When CdTiSO$_{6}$ (space group P312) is calculated with mTASK, the theoretical E$_{g}$ is 3.35 eV.

We ran GW (G0W0 from PBEsol) on ordered Mg$_{0.6}$Zn$_{0.4}$O (space group I4/mmm) (under an applied pressure of 12 GPa) and found that its theoretical E$_{g}$ is 4.55 eV.